Sr2CuO3 (space group Immm), (010) surface, 5.9 Å film by DFT (PBE) => density of states N(E) averaged over approximately EF ± 0.2 eV 0.324 states/eV per atom
fcc elemental lithium by DFT (PBE) => density of states N(E) averaged over approximately EF ± 0.2 eV 0.497 states/eV per atom, mean Fermi velocity ⟨vF⟩ 7.963 10⁵ m/s
PtNiTe₂ (space group R3m) by DFT (PBEsol) => density of states N(E) averaged over approximately EF ± 0.2 eV 0.533 states/eV per atom, mean Fermi velocity ⟨vF⟩ 6.709 10⁵ m/s
Ru2Co3Si5 (space group P4/mmm) by DFT (PBEsol) => density of states N(E) averaged over approximately EF ± 0.2 eV 0.500 states/eV per atom
FeB-type titanium monosilicide, (001) facet, t_film = 9.9 Å by DFT (PBEsol) => density of states N(E) averaged over approximately EF ± 0.2 eV 0.840 states/eV per atom
Ta2C, (10-10) film, about 8 Å thick by DFT (PBE) => density of states N(E) averaged over approximately EF ± 0.2 eV 0.857 states/eV per atom
RuNiGe₂ (space group Pmc2₁), (010) facet, t_film = 18.5 Å by DFT (PBEsol) (remark: doubtful) => density of states N(E) averaged over approximately EF ± 0.2 eV 0.406 states/eV per atom
WP2 (space group Cmc21), (010) surface, 22.3 Å film by DFT (PBE) => density of states N(E) averaged over approximately EF ± 0.2 eV 0.282 states/eV per atom